Computed values

Crystal & Case & Method & Remark & Fermi level above the 4H-SiC VBM at which charge states +1 and -1 have equal formation energy [eV] \\
\hline
near-interface hydrogen interstitial in SiO$_2$/4H-SiC(1$\bar{1}$00) & depth of 0.9 Å in amorphous SiO$_2$ from interface 1, 1 O neighbor(s) in charge state +1, 1 O neighbor(s) in charge state -1 & TASK & one site in one model; the H stays a proton, with its electrons on the stack's own atoms; the same calculation in HSE06 missed its lab check & 1.08 \\